r²SCAN+rVV10 gives Ag(NH3)Br (P2_1/m) a shear modulus of 7.7 GPa, a Young's modulus of 20.5 GPa, a Poisson ratio of 0.33, a density of 4.24 g/cm³, a hydrostatic bulk modulus of 19.5 GPa and a universal anisotropy index of 0.87.